DFT results

Calculations on monoclinic Cs2K3OsO6 (cesium potassium osmium oxide) (C2/m) with r2SCAN meta-GGA yield a ΔH_f of -1.5 eV atom⁻¹.